DFT results

Q: What does PET-OMAD-S (machine-learned potential) give for HfZrS4 [C2/m] (remark: doubtful: it includes the strain energy of another functional's geometry)?
A: The E_form is -1.6 eV per atom.

Q: What does DFT-PBE give for monoclinic AgCuIn6 [No. 12]?
A: The E_form is 0.1 eV per atom.

Task: estimate the DFT-PBE result for orthorhombic AsKMg3O3Zn [No. 38].
Answer: E_form -1.5 eV per atom

Q: What does rVV10 give for WMoSTe3 [C2/m]?
A: The E_form is -0.3 eV per atom.